Computed values

hydrogenated amorphous silicon carbonitride (SiCN:H) with 39% H (modelled as Si36N22C28H54), reaction Si-N + H2 → Si-H + H-N of one molecule with one Si-N bond, at one 1.77 Å bond picked as typical, with the attacked Si bonded to 1 N and 3 C, and the leaving N to 3 Si at angles of 113° and 119° to the bond, in the product
functional: r2SCAN+rVV10
remark: the glass is a bond-switching model
Bader charge of the attacked Si: 2.74 e
Bader charge of the leaving N: -1.97 e
Bader charge of the molecule's attacking H: -0.67 e
Bader charge of the transferred H: 0.42 e

OSG (SiCOH) with two methyl groups per three Si atoms (modeled as Si₂₇C₁₈O₄₅H₅₄), reaction Si-O + HBr → Si-Br + H-O of one molecule with one Si-O bond, in the pre-reaction complex at one 1.65 Å bond selected for its low-energy transition state, attacked Si coordinated to 3 O and 1 C, leaving O to 2 Si at 127° to that bond
functional: r2SCAN+rVV10
remark: the glass is a bond-switching model
Bader charge of the attacked Si: 3.14 e
Bader charge of the leaving O: -1.62 e
Bader charge of the molecule's Br: -0.26 e
Bader charge of the transferred H: 0.26 e

hydrogenated amorphous silicon carbide (a-SiC:H, 42 at.% H, Si₄₀C₄₄H₆₀ cell), reaction Si-C + H2O → Si-OH + H-C of one molecule with one Si-C bond, at one 1.9 Å bond picked as typical, with the attacked Si bonded to 4 C, and the leaving C to 2 H and 2 Si at angles of 106°, 108° and 109° to the bond, before the molecule comes
functional: r2SCAN+rVV10
remark: the glass is a bond-switching model
Bader charge of the attacked Si: 2.76 e
Bader charge of the leaving C: -1.39 e

normal-density amorphous SiO₂ generated by bond switching, reaction Si-O + NH3 → Si-NH2 + H-O of one molecule with one Si-O bond, final state, one representative site with initial d(Si–O) = 1.61 Å and ∠Si–O–Si = 146°, attacked Si neighbors 4 O, leaving O neighbors 2 Si
functional: r2SCAN+rVV10
remark: the glass is a bond-switching model; other bonds change too
Bader charge of the attacked Si: 3.23 e
Bader charge of the leaving O: -1.44 e
Bader charge of the molecule's N: -1.64 e
Bader charge of the transferred H: 0.64 e

organosilicate glass (SiCOH) with one methyl group to three Si (modelled as Si30C10O55H30), reaction Si-O + HF → Si-F + H-O of one molecule with one Si-O bond, at one 1.63 Å bond picked for a low transition state, with the attacked Si bonded to 4 O, and the leaving O to 2 Si at an angle of 127° to the bond, before the molecule comes
functional: r2SCAN+rVV10
remark: the glass is a bond-switching model
Bader charge of the attacked Si: 3.26 e
Bader charge of the leaving O: -1.63 e

amorphous-phase Si₂N₂O, reaction Si-N + NH3 → Si-NH2 + H-N of one molecule with one Si-N bond, TS, one site selected for low E_TS: d(Si–N) = 1.79 Å, CN(attacked Si) = 4 N, CN(leaving N) = 3 Si, angles to the bond 93° and 156°
functional: r2SCAN+rVV10
remark: a learned potential made the glass
Bader charge of the attacked Si: 3.09 e
Bader charge of the leaving N: -2.18 e
Bader charge of the molecule's N: -1.54 e
Bader charge of the transferred H: 0.52 e

amorphous Si4O5N2, reaction Si-O + H2O → Si-OH + H-O of one molecule with one Si-O bond, at one 1.62 Å bond picked as typical, with the attacked Si bonded to 4 O, and the leaving O to 2 Si at an angle of 128° to the bond, in the product
functional: r2SCAN+rVV10
remark: a learned potential made the glass; other bonds change too
Bader charge of the attacked Si: 3.25 e
Bader charge of the leaving O: -1.46 e
Bader charge of the molecule's O: -1.51 e
Bader charge of the transferred H: 0.67 e

borophosphosilicate glass with three B and two P to 14 Si (modelled as Si28B6P4O75), reaction Si-O + HF → Si-F + H-O of one molecule with one Si-O bond, at one 1.61 Å bond picked as typical, with the attacked Si bonded to 4 O, and the leaving O to 2 Si at an angle of 150° to the bond, with the molecule beside it, before it reacts
functional: r2SCAN+rVV10
remark: the glass is a bond-switching model
Bader charge of the attacked Si: 3.27 e
Bader charge of the leaving O: -1.63 e
Bader charge of the molecule's F: -0.79 e
Bader charge of the transferred H: 0.75 e

carbon-doped oxide (SiCOH) with one CH3 per Si (amorphous Si₂₂C₂₂O₃₃H₆₆ model), reaction Si-O + HBr → Si-Br + H-O of one molecule with one Si-O bond, transition state of attack on Si bonded to 3 O and 1 C at one representative 1.63 Å bond, displacing O bonded to 2 Si at 133° to that bond
functional: r2SCAN+rVV10
remark: the glass is a bond-switching model
Bader charge of the attacked Si: 3.01 e
Bader charge of the leaving O: -1.53 e
Bader charge of the molecule's Br: -0.66 e
Bader charge of the transferred H: 0.65 e

amorphous SiOCN with 11 at.% H (Si₄₀O₄₀N₁₈C₁₀H₁₄ model), reaction Si-O + HF → Si-F + H-O of one molecule with one Si-O bond, at one 1.62 Å bond picked as typical, with the attacked Si bonded to 3 O and 1 N, and the leaving O to 2 Si at an angle of 120° to the bond, before the molecule comes
functional: r2SCAN+rVV10
remark: the glass is a bond-switching model
Bader charge of the attacked Si: 3.21 e
Bader charge of the leaving O: -1.64 e

Si₃₆O₇₅H₆ model of amorphous SiO₂ with a 1:6 OH-to-Si ratio, reaction Si-O + NH3 → Si-NH2 + H-O of one molecule with one Si-O bond, one site picked for a low TS, d(Si–O) = 1.64 Å, CN(attacked Si) = 4 O, CN(leaving O) = 2 Si, θ(Si–O–Si) = 120°, pre-reactive complex
functional: r2SCAN+rVV10
remark: the glass is a bond-switching model
Bader charge of the attacked Si: 3.25 e
Bader charge of the leaving O: -1.63 e
Bader charge of the molecule's N: -1.39 e
Bader charge of the transferred H: 0.47 e

fluorinated silicate glass (SiOF) containing 7 at.% F (Si₃₆F₈O₆₈ cell), reaction Si-F + HBr → Si-Br + HF of one molecule with one Si-F bond, at one 1.58 Å bond picked for a low transition state, with the attacked Si bonded to 1 F and 3 O, and the leaving F to 1 Si, at the transition state
functional: r2SCAN+rVV10
remark: the glass is a bond-switching model
Bader charge of the attacked Si: 3.17 e
Bader charge of the leaving F: -0.79 e
Bader charge of the molecule's Br: -0.55 e
Bader charge of the transferred H: 0.61 e

organosilicate glass (SiCOH) with 25% of the bridging O atoms replaced by CH₂ (Si₃₂C₁₆O₄₈H₃₂ supercell), reaction Si-O + H2 → Si-H + H-O of one molecule with one Si-O bond, product structure, for one Si–O bond (1.63 Å, Si–O–Si angle 138°) chosen for a low-lying TS, with 3 O and 1 C around the attacked Si and 2 Si around the leaving O
functional: r2SCAN+rVV10
remark: the glass is a bond-switching model
Bader charge of the attacked Si: 3.02 e
Bader charge of the leaving O: -1.45 e
Bader charge of the molecule's attacking H: -0.67 e
Bader charge of the transferred H: 0.61 e

Si₅₂N₅₆H₁₆ model of Si-rich a-SiN:H with 13% hydrogen content, reaction Si-N + H2 → Si-H + H-N of one molecule with one Si-N bond, at one 1.85 Å bond picked for a low transition state, with the attacked Si bonded to 4 N, and the leaving N to 3 Si at angles of 110° and 131° to the bond, before the molecule comes
functional: r2SCAN+rVV10
remark: the glass is a bond-switching model
Bader charge of the attacked Si: 3.03 e
Bader charge of the leaving N: -2.25 e

x = 1.5 composition of a-SiOₓ modeled by Si₄₄O₆₆, reaction Si-Si + NH3 → Si-NH2 + H-Si of one molecule with one Si-Si bond, at one 2.36 Å bond picked for a low product, with the attacked Si bonded to 2 O and 2 Si, and the leaving Si to 2 O and 2 Si at angles of 97°, 115° and 117° to the bond, before the molecule comes
functional: r2SCAN+rVV10
remark: the glass is a bond-switching model
Bader charge of the attacked Si: 1.66 e
Bader charge of the leaving Si: 1.43 e

amorphous silicon oxycarbide with 9% C and no H (modelled as Si42C10O64), reaction Si-C + NH3 → Si-NH2 + H-C of one molecule with one Si-C bond, at one 2.05 Å bond picked for a low transition state, with the attacked Si bonded to 2 O and 2 C, and the leaving C to 4 Si at angles of 100°, 101° and 113° to the bond, at the transition state
functional: r2SCAN+rVV10
remark: the glass is a bond-switching model
Bader charge of the attacked Si: 3.08 e
Bader charge of the leaving C: -2.59 e
Bader charge of the molecule's N: -1.54 e
Bader charge of the transferred H: 0.40 e